Computed values

r²SCAN+rVV10 predicts that C36H30Cl6Te3 (R-3) has a theoretical E_g^dir (with SOC) of 2.98 eV.

r²SCAN+rVV10 gives Y2PI2 (P-3m1) a lightness (L*) of 54, a color coordinate a* of -5, a CIELAB b* of -16 and a chroma in the CIE L*a*b* colour space of 16.

r²SCAN predicts that MnAg4Au5 (P4/mmm, no. 123) has a net magnetic moment μ of 0.00 μB/atom.

r²SCAN gives Pd9Cu2Ag (P4/mmm, no. 123) (remark: metallic, and in good metals electrons carry most of the heat) a bulk-to-shear modulus ratio of 3.42, a longitudinal acoustic velocity of 4.58 km s⁻¹, a speed of sound (transverse waves) of 2.10 km s⁻¹, an average speed of sound of 2.37 km s⁻¹, a Debye temperature of 289 K and a κ_min of 0.82 W m⁻¹ K⁻¹.

r²SCAN gives MgPdGa4 (Cmcm) a mean atoms-in-molecules (AIM) charge on Mg of 1.59 e, a mean atoms-in-molecules (AIM) charge on Pd of -1.32 e and a mean atoms-in-molecules (AIM) charge on Ga of -0.07 e.

r²SCAN gives Pr3Au6Sn5 (Pmmn, no. 59) a Sn 5p PDOS per atom integrated over occupied states of 2.9 and an occupied Sn 5p band center relative to the Fermi level of -3.18 eV.

r²SCAN gives V2Ni3Ga (Cmmm) an interband ε_2 at 3 eV of 21 and an interband ε_2 at 5 eV of 7.5.

r²SCAN predicts that AcScNpO6 (P-31c) has an effective mass of holes in the c direction of 38 m_0.

HSE gives BaTh(PO4)2 (C2/c, no. 15) a theoretical direct gap E_g^dir of 7.50 eV, a theoretical E_g (with SOC) of 7.46 eV and a theoretical E_g^dir (with SOC) of 7.46 eV.

r²SCAN predicts that Li4SnP6O18 (P1, no. 1) has a zz component of the Sn electric-field-gradient tensor in its principal axis system of -9.81 ×10²¹ V/m² and an EFG asymmetry parameter η at the Sn site of 0.67.

r²SCAN predicts that Na2CaCdF6 (P21/c, no. 14) has an average volume of sodium atoms by Bader partitioning of 8.7 Å3, an average volume of calcium atoms by Bader partitioning of 11.5 Å3, an average volume of cadmium atoms by Bader partitioning of 14.3 Å3 and an average volume of fluorine atoms by Bader partitioning of 16.3 Å3.

r²SCAN predicts that V2MoAl (P4/mmm, no. 123) has an optical absorption per unit volume of a small spherical particle in water between 400 and 700 nm of 9.1 μm²/μm³ and an optical absorption per unit volume of a small spherical particle in water between 700 and 1350 nm of 4.1 μm²/μm³.

r²SCAN+rVV10 predicts that C18H28F6O6Zn (P-1, no. 2) has a m_e* of 30.00 m_0.

r²SCAN gives Sc4SiSb (C2/c, no. 15) a bulk resistivity times mean free path along the axis where the product is largest of 48.0 ×10⁻¹⁶ Ω m² and a degree of spin polarization of the current of 1 %.

r²SCAN predicts that Ba6Sn2P (P21/c, no. 14) has an elastic constant C46 of 0.7 GPa.

r²SCAN gives LaGd2Mg3CdIn2 (Amm2, no. 38) a minimum Mg–Cd interatomic distance of 2.93 Å, a minimum Mg–In interatomic distance of 2.94 Å, a minimum Gd–Cd interatomic distance of 3.21 Å and a minimum La–Cd interatomic distance of 3.31 Å.